Task: estimate the r²SCAN result for monoclinic Ca(BrO3)2·H2O [P21/c].
Answer: bulk modulus 32 GPa